First-principles data

According to DFT (PBEsol), 2H-barium cobaltite has a ΔEf of -1.9 eV per atom.